At the HSE06-D3(BJ)//r2SCAN+rVV10 level, the etch step (*N)2(*NH)SiH + HF(g) + H2O(g) → (*N)2SiHF···*NH2 + H2O(g) (HF adding across the Si-N back bond (to *NH), with H2O as the proton's relay) on β-Si$_{3}$N$_{4}$(0001) (NH$_{2}$: 6.0 nm⁻², NH: 6.0 nm⁻²) (1.50 nm² cell) (remark: not checked against measurements) shows an E(slab with both reactants co-adsorbed) − E(slab) − ΣE(isolated molecules) of -1.09 eV, a reaction energy from separated reactants to separated products of 0.02 eV, a reaction energy before product desorption (relative to isolated reactants) of -0.58 eV and a desorption energy of the gas-phase product of 0.60 eV. According to r2SCAN+rVV10 on rescaled rev-vdW-DF2 geometries, the Pt_Al defect in the topmost plane of the Al-terminated (110) surface of Al$_{3}$Ta (remark: the same calculation in rev-vdW-DF2 missed its lab check on pure metals) has a substitution energy of Pt for Al relative to bulk Pt and bulk Al of -0.61 eV and an energy of the impurity at this site relative to the same kind of site 5.3 Å deep (negative means more stable here) of 0.08 eV.